1. atomic Si adsorbed on Si-terminated NbSi₂(101̄2), slab area 1.53 × 10⁻¹⁴ cm² per cell: RPBE//rev-vdW-DF2 (remark: not checked against measurements; at best metastable in rev-vdW-DF2) mean formation energy per adsorbate at 15.6 per nm², against SiH₄(g) and H₂(g) 0.10 eV
2. amorphous SiO₂ capped with amorphous HfO₂, Hf atom (bonded to 1 H at 1.93 Å and 6 O at 1.96 to 2.42 Å; bonded to the added H; 1.4 Å into the amorphous HfO2 from the interface) at interstitial H (charge -1; 3.0 Å into the amorphous HfO2 from the interface) in a stack: PBEsol ΔSCF on HSE06 geometries (remark: atoms' shifts narrowly missed their lab check; one small model of the interface; the frozen core made Hf's shifts 21% too large in test molecules) ΔE_B(Hf 4f) referenced to the average line position inside the a-HfO₂ layer without the defect -0.33 eV, initial-state component of the Hf 4f binding-energy shift, referenced to the average peak position inside the pristine a-HfO₂ -0.37 eV, final-state relaxation component of the hafnium 4f photoemission shift from the average line inside the amorphous HfO₂ before the defect is introduced 0.04 eV
3. La-doped polar orthorhombic ZrO₂ (Pca2₁) with La on 6.25% of cation sites, compensating vacancies on 1.56% of O sites, and the dopants filling adjacent cation planes normal to b in turn, stress-free Zr₃₀La₂O₆₃ supercell, uniform polarization switching with interchange of the polar and nonpolar layers: HSE06 on r2SCAN+rVV10 geometries (remark: not checked against measurements) barrier height for polarization switching 42.3 meV per formula unit
4. chlorine on W sites in the tetragonal WSi₂(110) / Ti-terminated TiN(111) coincidence interface, areal solute density 1/0.71 nm⁻², commensurate 4:9 surface cells, θ = 0.2°, ε(TiN) = 1.2%, 0.4%: RPBE (remark: the same calculation in r2SCAN missed its lab check; an idealized interface, with no sites tried inside the TiN; the conductor would break within itself first) Rice-Wang change in cleavage work per impurity atom (negative when embrittling), impurity left on the TiN side of the cleaved interface -5.08 eV
5. hexagonal La2O3 [P-3m1], Si on La's site, in its lowest form at each charge: DD-r2SCAN (remark: not checked against measurements) relaxation volume in charge state -1 with the Fermi level at the valence band maximum 4.2 Å3, relaxation volume at charge -1, Fermi level at the bottom of the conduction band 3.7 Å3, slope of defect formation energy vs. (001) biaxial tensile strain, charge state -1, Fermi level at VBM -32 meV/%, rate of change of the formation energy with uniaxial-stress tensile strain along [100], q = -1, Fermi energy at the valence band edge, lowest value over orientations -7 meV/%, formation energy change per unit tensile strain under [100] uniaxial stress, highest value over orientations, q = -1, E_F at the valence band maximum -5 meV/%
6. interstitial H near the interface of SiO2 on Si0.75Ge0.25(110) strained to Si, 0.1 Å into the Si0.75Ge0.25 from interface 2, bonded to 1 O at charge +1, bonded to 1 Si at charge -1: HISS (remark: one site in one model; a metastable level in HSE06; the same calculation in HSE06 missed its lab check) thermodynamic charge-state transition energy (0/-1) from the valence band top of Si₀.₇₅Ge₀.₂₅ 0.47 eV
7. amorphous phase of In-Ga-Zn-O with 2:1:1 cation stoichiometry, O atom (neighbours Zn at 1.98 Å (which has 5 O), In at 2.02 Å (5 O), In at 2.15 Å (6 O); 3.02 Å from the defect) at an O vacancy (charge 0; the missing O was bonded to 2 In and 1 Ga; nearest metals Ga at 1.6 Å, In at 1.9 Å, In at 2.6 Å, Zn at 2.7 Å and Zn at 2.9 Å): r2SCAN (remark: not checked against measurements; a learned potential made the glass; with the core hole its sign may differ) O 1s binding energy shift without final-state effects, relative to the O average in the defect-free film -0.30 eV, initial-state ΔBE(O 1s) vs. the same atom without the defect 0.30 eV
8. the reaction CCHCHCHC(C)CHC* → CCHC(C)CHCHCC* + H* on Ru(0001) precovered with 3.9 O per nm², 1.02 nm² cell: r2SCAN+rVV10//rev-vdW-DF2 (remark: the same calculation in rev-vdW-DF2 missed its lab check on clean surfaces' barriers; the layer rearranges into a higher form than its reference, and a lower one may exist) reverse barrier height, E_b,rev, from products at infinite separation on the surface 0.79 eV
9. the reaction CH2CH* → CH2* + CH* on Ir(211): rev-vdW-DF2 (remark: this method missed its lab check) reaction barrier measured from the adsorbed reactant 1.23 eV
10. H-passivated Si(100)-2×1 with each dimer atom bonded to one H, inhibitor layer of 3-hexyne (bound by hexyne + H* → C6H11*), 1.18 nm² of surface per supercell: HSE06-D3(BJ)//r2SCAN+rVV10 (remark: r2SCAN+rVV10 missed its lab check on layers' densities and losses; this layer may not form) saturation packing density, limited by available sites or by a loss of over 0.5 eV in energy gain relative to the first molecule 3.4 molecules per nm²
11. tungsten disilicide [#139], vacancy-mediated migration of tin, Si-site substitutional–vacancy pair, vacancy also on the Si site: r2SCAN Bader charge on Sn in the most stable configuration 0.16 e, m_Sn, lowest-energy state 0.0 Bohr magnetons, defect relaxation volume in the ground state 6.7 Å3, shortest Sn-W distance in the lowest-energy state 2.67 angstrom, shortest Sn-Si distance in the lowest-energy state 2.76 angstrom
12. Ti(CH₃NCH₂) adsorbed at the Al-terminated γ-TiAl(110) surface: RPBE//rev-vdW-DF2 (remark: the same calculation in rev-vdW-DF2 missed its lab check) formation energy referenced to solid Ti and gas-phase CH₄, NH₃ and H₂ 2.04 eV